DFT results

HSE06 on r²SCAN+rVV10 geometries run on rock-salt phase of GaN containing 18.8 at.% Zn (cation basis) with a compensating N-site vacancy fraction of 6.25%, no applied stress, one SQS realization with cell contents Ga₃₉Zn₉N₄₅ (remark: not checked against measurements) finished: valence-band-edge shift from the wurtzite phase, referenced to the anions = 0.14 eV, LUMO level relative to the wurtzite phase's LUMO, aligned at the anions = 0.62 eV
LDA + Landauer transport run on bcc V(110)/fcc Cu(111) interface, written bottom/top, 5:6 surface unit cells matched, mismatch strain up to 1.9%, each crystal twisted by 19° from the previous one (close-packed rows) (remark: the same calculation in r2SCAN missed its lab check; an idealized interface; its magnetic state is unsure) finished: area-normalized resistance = 0.823 fΩ m², average electron reflection coefficient, incident from the bottom V = 68.5 %, ⟨R⟩ for electrons impinging from the top Cu lead = 40.6 %, Landauer conductance divided by cross-sectional area = 0.6628 ×10¹⁵ S/m²
B3LYP-D4/C-PCM with 12 explicit outer waters run on [Al(NO₃)(OH)(H₂O)₄]⁺ dissolved in water, octahedral, singlet, ligand bound by 1 O; ligand, in any protonation state: nitrate finished: avg. d(Al–O_ligand) = 2.009 Å, mean bond length ⟨Al–OH⟩ = 1.806 Å, ⟨r(Al–OH2)⟩ = 1.922 Å, number of H-bonds donated by the solute to the outer waters = 7, number of H-bonds accepted from outer-shell waters = 3
r²SCAN-D4/SMD//B3LYP-D4 run on H₃PO₄(aq) + SiH(OH)(SiH₃)₂(aq) → P(O)(OH)₂(OSiH(OH)(SiH₃))(aq) + SiH₄(aq), 1 molar in pure water, molecules treated as undissociated, explicit solvent omitted (remark: checked against only a few measurements) finished: ΔG at 25 °C = -95.1 kJ mol⁻¹
PBE0-D3(BJ)//ωB97X-D3(BJ) run on electron-impact ion-pair formation from gas-phase MoClBr₄ giving MoBr₄⁺ and Cl⁻ (remark: not checked against measurements) finished: thermochemical threshold at 0 K = 6.73 eV
DFT (r2SCAN) run on HfSi (Pnma), V_HfV_Si (remark: this method missed its lab check on diffusion in compounds) finished: effective energy of formation of the defect at 300 °C, stoichiometric crystal = 3.82 eV
r²SCAN+rVV10 run on Al–Y co-doped polar o-phase HfO₂ (Pca2_1) with Al on 6.25% and Y on 6.25% of cation sites, compensated by vacancies on 3.12% of O sites, unstressed, a single quasi-random Hf₂₈Al₂Y₂O₆₂ supercell, uniform P reversal in which polar and spacer layers trade places (remark: not checked against measurements; the polar phase is strongly distorted) finished: ferroelectric switching barrier = 34.8 meV per formula unit, E_reversed − E_initial (dopants fixed in place) = 27.2 meV per formula unit, ferroelectric polarization P_s along c, half of the total reversal 2P_s = 33.6 μC cm⁻²
RPBE//rev-vdW-DF2 run on the reaction Ta(NH3)F4* → TaF4* + NH3* on N-terminated ε-TaN(10-11) (remark: the barrier may be too low, as DFT didn't follow the whole path) finished: E_a from the adsorbed reactant = 0.67 eV
TASK on r²SCAN+rVV10 geometries run on 2H-WS2 (P63/mmc) with As on 1% of the S sites (3.7×10²⁰ cm⁻³), bulk layered crystal, periodic array of neutral dopants, at the undoped r2SCAN+rVV10 lattice, no spin-orbit coupling (remark: the same calculation in HSE06 missed its lab check) finished: calculated hole-induced band gap change in the pristine host (jellium model, equal carrier density) = 0.003 eV, conductivity effective mass of the undoped host with an equal hole concentration in jellium = 0.686 m₀, bare plasma frequency ω_p of the pristine host at equal hole density in a uniform neutralising background = 0.859 eV
LAK on r²SCAN geometries run on amorphous In-Zn oxide (In:Zn = 1:2), In atom (bonded to 5 O; 3.98 Å from the defect) at an O vacancy holding one H (charge -1; as H on metal; the missing O was bonded to 1 In and 3 Zn; nearest metals In at 1.9 Å, Zn at 1.9 Å, Zn at 2.3 Å, Zn at 2.4 Å and Zn at 3.6 Å) (remark: such values missed their lab check, which had only other elements; a learned potential made the glass; it may ionize in a larger cell; metals trap two of the electrons, and in HSE06 such forms are almost never as stable as charge +1) finished: ¹¹⁵In C_Q = -179 MHz
ωB97M-V//r²SCAN+rVV10 run on SiH3(NiPr2) adsorbed on bare α-Al2O3(0001), coverage 0.73 per nm², intact (remark: not checked against measurements; at best metastable, as a reacted form is lower in r2SCAN+rVV10) finished: energy of adsorption, negative when adsorption is favorable = -2.05 eV
LC-ωPBE run on SiO₂ on strained Si₀.₅Ge₀.₅(001), lattice-matched in-plane to Si, Si dangling bond (backed by two Si and one Ge, a centre of the Pb family) near the interface, 0.9 Å into the Si0.5Ge0.5 from interface 1, total charge 0, reaction: Si• + H2 → Si-H + H (remark: one path at one site in one model; the released atom ends up bonded, not free; the reactants have a lower arrangement; the same calculation in HSE06 missed its lab check) finished: E_a (forward) = 0.99 eV
HSE06 on r²SCAN geometries run on ZnS (P6₃mc), extrinsic-type stacking fault on the (0001) plane, periodic images 53 Å apart finished: calculated band gap of the unfaulted crystal = 3.443 eV
DFT (r2SCAN) run on Rh_i in amorphous Ni₅₀Ta₅₀, geometry-optimized from the largest cavities, site average (remark: this method missed its lab check; a learned potential made the glass; other atoms move most in some hops; single hops understate the barrier to diffusion) finished: lowest barrier for a single hop = 1.72 eV
r²SCAN+rVV10 run on wurtzite AlN (101̄0) slab model (space group P63mc, 6 cation layers, no substrate), 2 adsorbed H₂O per face in a 2×1 cell (31 Å²) (remark: not checked against measurements) finished: mean bond length of surface oxygen with 3 cation neighbours = 1.81 Å, average Bader charge on surface O atoms bonded to 3 cations = -1.70 e, mean metal–ligand bond length of surface OH species attached to 1 metal centre = 1.73 Å, average net charge from Bader analysis of surface OH coordinated to 1 metal center = -0.85 e
LAK on r²SCAN geometries run on amorphous 2:2:1 indium-gallium-zinc oxide, O atom (bonded to 2 In, 1 Ga and 1 Zn at 1.88 to 2.36 Å), pristine structure from quench run 5 (remark: such values missed their lab check; a learned potential made the glass; the sign means little, as η is near 1) finished: NQCC C_Q for ¹⁷O = -2.18 MHz
r²SCAN on HSE06 geometries run on beta-Si₃N₄, substitutional O impurity at the N site, charge -2, spin 1/2, on the N site with 3 Si at a mean 1.74 Å, about C1 symmetry, nucleus: Si with 1 O at 1.68 Å and 3 N at 1.79 to 1.83 Å, 2.92 Å from the atom with the most spin (remark: this charge is never the stable one) finished: spin-up minus spin-down electron count in the atom's Voronoi cell = 0.173 electrons
ωB97M-V//PBE0-D3(BJ) run on gas-phase reaction ZnHPh → Zn + C6H6 (remark: not checked against measurements) finished: reaction enthalpy change, ΔH_rxn (298 K) = -35.1 kJ mol⁻¹, ΔG_rxn at 298 K and 1 bar = -63 kJ mol⁻¹, ΔG_rxn at 500 K and 1 bar = -81 kJ mol⁻¹, ΔG_rxn at 700 K and 1 bar = -99 kJ mol⁻¹
scalar-relativistic r²SCAN run on pair of neutral Si and Mo atoms in vacuum, lowest-lying state found, measured from the free-atom dissociation limit (remark: not checked against measurements) finished: pair interaction energy at an interatomic distance of 0.5 Å = 1129.1 eV, pair interaction energy at an interatomic distance of 0.6 Å = 638.2 eV, pair interaction energy at an interatomic distance of 0.7 Å = 392.0 eV, pair interaction energy at an interatomic distance of 0.8 Å = 252.0 eV, pair interaction energy at an interatomic distance of 0.9 Å = 163.4 eV, pair interaction energy at an interatomic distance of 1 Å = 105.0 eV
HSE06 on r²SCAN geometries run on underdense amorphous InGaZnO₄ of density 4.75 g/cm³, Ga atom (bonded to 4 O at 1.81 to 1.91 Å), pristine structure from quench run 5 (remark: such values missed their lab check; a learned potential made the glass) finished: nuclear quadrupole coupling constant C_Q of ⁷¹Ga = 12.9 MHz
r²SCAN+rVV10 run on wurtzite AlN with Hf on 4.17% of the cation sites and C on 4.17% of the anion sites, unstressed, one Al₄₆Hf₂C₂N₄₆ SQS, +P to −P along the lowest unconstrained path located, 48 f.u. switched (remark: not checked against measurements) finished: ferroelectric switching barrier = 82.5 meV per formula unit
DFT (r2SCAN) run on tetragonal (P42/nmc) Hf0.5Zr0.5O2 with La on 12.5% of the cation sites and F on 6.25% of the anion sites, stress-free, one quasi-random Hf14Zr14La4O60F4 cell (remark: not checked against measurements; the tetragonal cell is distorted, and is tetragonal only on average) finished: shortest pseudocubic lattice parameter = 5.195 Å, length of the middle pseudocubic axis = 5.202 Å, longest pseudocubic axis = 5.257 Å
harmonic transition-state theory on rev-vdW-DF2 run on CHCC* dissociation into CH* and C2* on the Co/Si-terminated CoSi₂(110) surface (remark: this method missed its lab check on barriers) finished: log10 of the forward rate constant in s⁻¹ at 200 °C = -4.0, log10 of the forward rate constant in s⁻¹ at 300 °C = -1.0, log10 of the forward rate constant in s⁻¹ at 400 °C = 1.1, log10 of the site-normalized backward rate constant in s⁻¹ at unit coverages, 300 °C = 3.2
one-shot HSE06 on r²SCAN+rVV10 orbitals and geometries run on isolated slab with 8 metal-atom layers built from bulk Fm-3m ZrO₂ in the (110) orientation, adsorbate density 3 H₂O/36 Å² on each face (remark: the same calculation in r2SCAN+rVV10 missed its lab check; the film left that phase as it relaxed, and what it became depends on the search; rough, as the bare film leaves this phase) finished: reaction energy per H₂O taken up by the bare film (negative if exothermic) = -1.256 eV
PBE0-D3(BJ)//ωB97X-D3(BJ) run on the gas-phase dissociative electron attachment e⁻ + MoCpF → MoF⁻ + Cp (remark: not checked against measurements; a ground state's spin is unsure) finished: thermochemical threshold at 0 K = 3.27 eV
rev-vdW-DF2 run on py adsorbed on a clean copper (111) surface (py = pyridine), 1.14 intact molecules per nm² finished: d_min(N_ads-Cu_surf) = 2.08 Å
ωB97M-V//ωB97X-D3(BJ) run on unimolecular dissociation pathway Sc(NH₂)₃⁻ → NH₂⁻ + Sc(NH₂)₂ in vacuum (remark: not checked against measurements; the ion is at best metastable) finished: D(0 K) = 3.68 eV
harmonic transition-state theory on RPBE//rev-vdW-DF2 run on reaction Ru(cymene)(chd)* → Ru(cyclo[C(CH(CH3)2)CHCHC(CH2)CHCH])(chd)* + H* on Ru(0001) precovered with 0.6 cymene per nm², 1.59 nm² cell, chd: 1,3-cyclohexadiene, cymene: p-cymene (remark: any barrier to entering the layer is left out; may be too fast, as any rise to the separated fragments isn't counted) finished: log10(s_r) at 300 °C, with s_r the reactive sticking coefficient without blocking by the layer = -23.3
CCSD(T)//ωB97X-D3(BJ) run on gas-phase dissociation acnac → CH3NCCHC(O)CH3 + CH3, parent molecule: the neutral radical of the 4-methylamino-3-penten-2-onato ligand (remark: not checked against measurements) finished: bond strength (BDE, 0 K) = 1.59 eV
HSE06 on r²SCAN geometries run on amorphous 3:2:1 indium-gallium-zinc oxide, O atom (bonded to 3 In and 1 Zn; 3.95 Å from the defect) at an O vacancy holding one H (charge +1; as H on metal; the missing O was bonded to 3 In and 1 Ga; nearest metals Ga at 2.1 Å, In at 2.2 Å, In at 2.3 Å, In at 2.6 Å and Zn at 3.6 Å) (remark: such values missed their lab check; a learned potential made the glass) finished: NQCC C_Q for ¹⁷O = 3.58 MHz
rev-vdW-DF2 run on Co(0001) (clean), band of the rock of CH3 bonded to C (mixed with the C-C stretch of CH3 bonded to C; one mode per cell) at the reacting site after the step EtSH → SEt* + H* (EtSH dissociates at a bond to H), 0.8 nm² per periodic cell (remark: not checked against measurements; the product may have lower forms) finished: IR intensity per cell with the field normal to the surface = 4.9 km/mol
r²SCAN-D4/SMD//B3LYP-D4 with 12 explicit outer waters run on aqueous ligand exchange [In(H₂O)₆]³⁺ + C₅H₇NO₄²⁻ → [In(C₅H₇NO₄)(H₂O)₃]⁺ + 3 H₂O, ligand, in any protonation state: L-glutamate (remark: the same calculation in ωB97M-V/SMD missed its lab check; the method's mean absolute error on like measurements is 1.9 log units) finished: log10 K_assoc at T = 25 °C = 13.6